DFT results

Calculations on CeMnFeGe2 in I-4m2 with SCAN+rVV10 yield a magnetic moment of 1.02 μB/atom. Calculations on the (11-20) surface of Fe3CoNi in R3m (3.7 Å film) with DFT (PBEsol) (remark: not the ground state) yield a magnetic moment of 2.14 μB/atom. With vdW-DF-cx, we obtain for V2WFe4Ga in Pmmm (remark: doubtful) a magnetic moment of 0.30 μB/atom. With hybrid DFT (HSE06), we obtain for NbV3O8 in Pm a magnetic moment of 0.33 μB/atom. With DFT (LDA), we obtain for a sheet of Nb3VTe8 in R-3m (3 layers) (remark: not the ground state) a magnetic moment of 0.12 μB/atom. With DFT (PBEsol), we obtain for Gd3CuO6(110) in P-1 (8.8 Å film) a magnetic moment of 2.10 μB/atom. With DFT (PBEsol), we obtain for a (10-11) slab of Cr2Rh2C (about 9 Å thick (on the ordered crystal's own axes)) a magnetic moment of 0.13 μB/atom. With DFT (r2SCAN), we obtain for NaReF6(001) in Fm-3m (8.4 Å film) a magnetic moment of 0.25 μB/atom. Calculations on MnFe2Ni in P3m1 with vdW-DF-cx yield a magnetic moment of 2.22 μB/atom. With BLYP, we obtain for NiVO4(110) in C2/c (13.6 Å film) (remark: doubtful: the run may have ended in a false, metastable or unconverged electronic or spin state) a magnetic moment of 0.22 μB/atom. Calculations on a 2D sheet of FePd2O6 in P-31m (1 layer) with LDA+U yield a magnetic moment of 0.22 μB/atom. Calculations on Mg4NiO5 in C2/m with HISS yield a magnetic moment of 0.20 μB/atom.